First-principles data

Calculations on N₂H₄(ads) → NH₂NH(ads) + H(ads) on Mo(110) at a PhEt precoverage of 1.7 nm⁻² (1.75 nm² cell, PhEt: ethylbenzene) with harmonic transition-state theory on r²SCAN+rVV10//rev-vdW-DF2 (remark: the same calculation in rev-vdW-DF2 missed its lab check on clean surfaces' barriers; the search may have missed a lower arrangement of the layer; any barrier to entering the layer is left out) yield a log10(reaction probability per collision from the gas) at 300 °C, site blocking by the layer ignored of 0.0. With PBEsol at r²SCAN's lattice, we obtain for the nitrogen-carbon pair (NO–CO) in α-Al₂O₃ (charge +3, C1 symmetry) a C-N bond distance at the defect site of 1.297 Å. Calculations on TaP (space group I4₁md, #109) with optB88-vdW//rev-vdW-DF2 (remark: not checked against measurements) yield a ΔGf at T = 200 °C (harmonic, reference states: solid Ta, black P) of -0.887 eV atom⁻¹, a ΔGf at T = 300 °C (harmonic, reference states: solid Ta, black P) of -0.878 eV atom⁻¹ and a ΔGf at T = 400 °C (harmonic, reference states: solid Ta, black P) of -0.870 eV atom⁻¹. Calculations on Lu₃BC₃ (space group Cmcm, #63) (r2SCAN structure, axes a < b < c) with LAK yield a G/A (ballistic) across (111) of 0.123 ×10¹⁵ S/m². With B2GP-PLYP-D3(BJ)//ωB97X-D3(BJ), we obtain for the gas-phase dissociative ionization e⁻ + Ti(OMe)4 → Ti(OMe)3⁺ + OCH3 + 2 e⁻ (remark: not checked against measurements) a thermochemical onset at 0 K of 10.55 eV. With RPBE, we obtain for a single Mo adatom on Ta(110) under 3% of biaxial compression (remark: not checked against measurements) a lowest-barrier direction's hop activation energy of 0.559 eV. Calculations on an isolated pair of neutral Rh and Re atoms (lowest electronic state found, classical scattering by the repulsive part of the potential, by centre-of-mass energy) with scalar-relativistic CCSD(T) (remark: not checked against measurements; less sure, as one determinant describes the pair poorly) yield a cross section for momentum transfer at an energy of 100 eV of 4.82 Å². With RPBE//rev-vdW-DF2, we obtain for a SiH₃ adsorbate layer on Si-terminated IrSi(011), indexed with b < a < c (1.57 nm² cell) (remark: not checked against measurements) a mean formation energy per adsorbate at 2.5 per nm², against SiH₄(g) and H₂(g) of -0.87 eV, a mean formation energy per adsorbate at 3.8 per nm², against SiH₄(g) and H₂(g) of -0.74 eV, a mean formation energy per adsorbate at 5.1 per nm², against SiH₄(g) and H₂(g) of -0.65 eV, a mean formation energy per adsorbate at 7.6 per nm², against SiH₄(g) and H₂(g) of -0.25 eV, a mean formation energy per adsorbate at 8.9 per nm², against SiH₄(g) and H₂(g) of -0.04 eV and a mean formation energy per adsorbate at 10.2 per nm², against SiH₄(g) and H₂(g) of 0.14 eV. With ωB97M-V//ωB97X-D3(BJ), we obtain for the removal of one chlorine atom from an isolated InCl(AsH₃) molecule to leave In(AsH₃) (remark: not checked against measurements) a BDE(0 K) of 4.56 eV. With CCSD(T)//ωB97X-D3(BJ), we obtain for electron-impact ion-pair formation from gas-phase CH₂OH giving HCHO⁺ and H⁻ (parent molecule: hydroxymethyl radical) (remark: not checked against measurements) a thermochemical onset at 0 K of 11.34 eV. With ωB97M-V//ωB97X-D3(BJ), we obtain for gaseous SbHCl2 (name: dichlorohydridoantimony) (remark: not checked against measurements) an ionisation energy (vertical) of 10.18 eV, an adiabatic IE with rearrangement upon ionization of 9.07 eV, a vertical electron affinity of 0.26 eV, an EA (adiabatic) of 1.83 eV and a vertical detachment energy of the anion of 3.61 eV. Calculations on [WOF₆]²⁻(aq) + HF(aq) ⇌ [WF₇(OH)]²⁻(aq) with r²SCAN-D4/SMD//B3LYP-D4 with 12 explicit outer waters (remark: not checked against measurements, and ωB97M-V/SMD's mean absolute error on binding constants is 1.8 log units) yield a log Keq at 25 °C of -13.1. With rev-vdW-DF2, we obtain for one magnesium atom incorporated on the silicon sublattice of NiSi at 2.5 Å below the Ni/Si-terminated (111) face (axes b < a < c) (remark: this method missed its lab check on pure metals) a ΔE_sub (Mg from Mg(s), Si to Si(s)) of 0.67 eV and a ΔE_seg (this site minus the equivalent site at 4.9 Å depth) of 0.04 eV. With BEEF-vdW on rev-vdW-DF2 geometries, we obtain for an ordered monolayer of the sulfonic acid C4H10O3S (R-SO3H → RSO3* + ½ H2, R = butyl) on adsorbate-free Cu(111) surface (5.21 molecules per nm², 2 per cell) (remark: not checked against measurements) a ΔE_rxn per molecule (vs uncoated surface + gas, negative if favourable) of -0.66 eV and a φ (uncoated substrate) of 4.99 eV. With HSE, we obtain for the hydrogen-phosphorus pair (Hᵢ–P_Si) in 4H-SiC (space group P6₃mc, #186) (4H polytype, charge +1, spin 1/2, on the hexagonal site of Si, about C3v symmetry, nucleus: P with 1 H at 1.75 Å and 3 C at 1.77 Å, part of the defect and with the most spin) (remark: this charge is never the stable one; the isotropic part lacks core polarization) a weakest principal phosphorus-31 hyperfine coupling of 246 MHz, an intermediate-magnitude principal value of the ³¹P hyperfine tensor of 246 MHz and a largest-magnitude eigenvalue of A(³¹P) of 834 MHz. Calculations on the reactant complex of the gas-phase oxidative addition MoBr4 + SiH4 → MoH(SiH3)Br4 (triplet) with r²SCAN-D4//ωB97X-D3(BJ) (remark: not checked against measurements) yield a H − H(separated reactants) at 298 K of -1.3 kJ/mol.